Simulation summary

According to r2SCAN meta-GGA, tetragonal LaNi2GaSi in P4/nmm, tetragonal has an atomic volume of 17 Å³ per atom.

At the r2SCAN meta-GGA level, hexagonal NbCrGe in P-62m, hexagonal shows an atomic volume of 16 Å³ per atom.

At the r2SCAN meta-GGA level, Sr2Ni4SnSi in P-3m1 shows an atomic volume of 20 Å³ per atom.

At the r²SCAN+rVV10 level, monoclinic RbHgInI2 in C2/m, monoclinic shows an atomic volume of 40 Å³ per atom.

At the r2SCAN meta-GGA level, monoclinic Ca8Pt2Ag in Cm, monoclinic shows an atomic volume of 31 Å³ per atom.

According to r²SCAN+rVV10, InBrCl2 in P-1 has an atomic volume of 28 Å³ per atom.

At the r²SCAN+rVV10 level, orthorhombic CsCuThSe3 in Cmcm, orthorhombic shows an atomic volume of 30 Å³ per atom.

According to r2SCAN meta-GGA, monoclinic K2PbHgO4 in P2/m, monoclinic has an atomic volume of 16 Å³ per atom.